| formula | system | functional | remark | r(Zr_attacked–O_leaving) [Å] | distance from the molecule-derived Br to the attacked Zr site [Å] | d(Br_molecule–H_transferred) [Å] | interatomic distance between the departing O and the migrating H [Å] |
|---|---|---|---|---|---|---|---|
| Zr2Al2O7 with an amorphous structure | reaction Zr-O + HBr → Zr-Br + H-O of one molecule with one Zr-O bond, zirconium–oxygen bond of 2.19 Å taken as representative, attacked zirconium with 7 O neighbours, leaving oxygen bonded to 1 Al and 3 Zr at 101°, 105° and 114° to the bond, in the product | r2SCAN+rVV10 | a learned potential made the glass; other bonds change too; the attacked bond doesn't fully break | 2.22 | 2.70 | 3.28 | 1.02 |